Calculated properties

Q: What does transition-state theory on optB88-vdW//r²SCAN+rVV10 give for the reaction Mo(NtBu)2(NMe2)2 → Mo(NtBu)(NMe2)2* + NtBu* (Mo(NtBu)2(NMe2)2 = bis(tert-butylimido)bis(dimethylamido)molybdenum) at a full inhibitor layer of trimethoxy(propyl)silane (bound by Si(nPr)(OMe)3 → SiC5H13O2* + CH2O* + ½ H2; 2.0 per nm²) on W (110), bare (1.48 nm² slab cell, gas phase at 10 Pa) (remark: not checked against measurements; from a constrained structure, not a true saddle; its electronic state is in doubt; the final products' energy is unknown; with estimated vibrations)?
A: The log10 of net reaction events per site per second at 150 °C, disregarding competing reactions is -92.4, the log10 of net reaction events per site per second at 250 °C, disregarding competing reactions is -76.0 and the log10 of net reaction events per site per second at 350 °C, disregarding competing reactions is -64.9.

Q: What does transition-state theory on rev-vdW-DF2//r²SCAN+rVV10 give for the reaction OctPO3H2 → C8H18O3P* + H* (by O-H scission, opening one of the surface's Si-N bonds; OctPO3H2 = octylphosphonic acid) on a-Si3N4 surface bearing 4.3 NH2 groups and 4.3 NH groups per nm² (2.33 nm² slab cell, gas phase at 10 Pa) (remark: this method missed its lab check on sticking probabilities; a higher saddle may lie on the way; its edge-sharing tetrahedra may be unusually reactive; one patch of a glass that a learned potential made; the product can fall back, so it assumes a further step that takes 1 s; the slab has a lower form)?
A: The log10 of net reaction events per site per second at 150 °C, disregarding competing reactions is 1.8, the log10 of net reaction events per site per second at 250 °C, disregarding competing reactions is 0.4, the log10 of net reaction events per site per second at 350 °C, disregarding competing reactions is -2.3 and the log10 of net reaction events per site per second at 450 °C, disregarding competing reactions is -4.4.

Q: What does transition-state theory on HSE06-D3(BJ)//r²SCAN+rVV10 give for the reaction [CH3O3S]* + Mo(CO)6 → [CH3O3S]Mo(CO)5* + CO at a full inhibitor layer of methanesulfonic acid (bound by MeSO3H + OH* → CH3SO3* + H2O; 3.4 per nm²), less one molecule per cell, on a-SiO2 with a surface OH coverage of 4.1 per nm² (1.45 nm² slab cell, gas phase at 10 Pa) (remark: not checked against measurements; one patch of a glass that a learned potential made; the slab has a lower form; with estimated vibrations)?
A: The log10 of net reaction events per site per second at 150 °C, disregarding competing reactions is -8.2, the log10 of net reaction events per site per second at 250 °C, disregarding competing reactions is -6.5 and the log10 of net reaction events per site per second at 350 °C, disregarding competing reactions is -5.4.

Task: estimate the transition-state theory on optB88-vdW//r²SCAN+rVV10 result for the reaction O-H* + MoOCl4 → O-MoOCl3* + HCl at a full inhibitor layer of aniline (bound by aniline + OH* → C6H6N* + H2O; 4.5 per nm²), less one molecule per cell, on a-Al2O3 with a surface OH coverage of 7.2 per nm² (1.11 nm² slab cell, gas phase at 10 Pa) (remark: not checked against measurements; from a constrained structure, not a true saddle; one patch of a glass that a learned potential made; the slab has a lower form; the true top may be higher; with estimated vibrations).
Answer: log10 of net reaction events per site per second at 250 °C, disregarding competing reactions -6.2, log10 of net reaction events per site per second at 400 °C, disregarding competing reactions -5.0 and log10 of net reaction events per site per second at 550 °C, disregarding competing reactions -4.1

Task: estimate the transition-state theory on rev-vdW-DF2//r²SCAN+rVV10 result for the reaction [CH3S]* + Hf(NMe2)4 → NMe2* + [CH3S]Hf(NMe2)3 (Hf(NMe2)4 = tetrakis(dimethylamido)hafnium) at a full inhibitor layer of methanethiol (bound by MeSH → CH3S* + ½ H2; 6.3 per nm²) on Ru (0001), bare (1.57 nm² slab cell, gas phase at 10 Pa) (remark: not checked against measurements; with estimated vibrations).
Answer: log10 of net reaction events per site per second at 150 °C, disregarding competing reactions -29.8, log10 of net reaction events per site per second at 250 °C, disregarding competing reactions -25.4 and log10 of net reaction events per site per second at 350 °C, disregarding competing reactions -22.4

Task: estimate the transition-state theory on optB88-vdW//r²SCAN+rVV10 result for the reaction O-H* + Hf(NMe2)4 → O-Hf(NMe2)3* + HNMe2 (Hf(NMe2)4 = tetrakis(dimethylamido)hafnium) at a full inhibitor layer of (dimethylamino)trimethylsilane (bound by SiMe3(NMe2) + H* → SiC3H9* + C2H7N; 2.5 per nm²) on a-HfO2 with a surface OH coverage of 6.7 per nm² (1.19 nm² slab cell, gas phase at 10 Pa) (remark: not checked against measurements; a surface atom is drawn up, over an unknown barrier; one patch of a glass that a learned potential made; the top may be a constrained point on the way into the layer; with estimated vibrations).
Answer: log10 of net reaction events per site per second at 150 °C, disregarding competing reactions -10.2, log10 of net reaction events per site per second at 250 °C, disregarding competing reactions -9.3 and log10 of net reaction events per site per second at 350 °C, disregarding competing reactions -8.7

Q: What does transition-state theory on optB88-vdW//r²SCAN+rVV10 give for the reaction [C4H12NSi]* + Hf(NMe2)4 → NMe2* + [C4H12NSi]Hf(NMe2)3* (Hf(NMe2)4 = tetrakis(dimethylamido)hafnium) at a full inhibitor layer of bis(dimethylamino)dimethylsilane (bound by SiMe2(NMe2)2 → SiC4H12N* + C2H6N*; 1.1 per nm²) on bare TiN(100) (1.78 nm² cell, gas at 10 Pa) (remark: not checked against measurements; a higher saddle may lie on the way; an unconfirmed saddle; other bonds change too; the product can fall back, so it assumes a further step that takes 1 s; with estimated vibrations)?
A: The log10 of net reaction events per site per second at 150 °C, disregarding competing reactions is -29.0, the log10 of net reaction events per site per second at 250 °C, disregarding competing reactions is -27.4 and the log10 of net reaction events per site per second at 350 °C, disregarding competing reactions is -26.3.